First-principles data

When monoclinic Cs₆RbKAg₄P₄ (space group Cm, No. 8) is calculated with PET-OMAD-S (machine-learned potential) (remark: without LO-TO splitting), the maximum zone-center phonon frequency (no LO-TO splitting) is 291 cm⁻¹. When TlSe-type InGaSe2 (space group I4/mcm) (+2.4% uniaxial strain along [110]) is calculated with LDA, the mean atomic volume is 24.1 Å³/atom.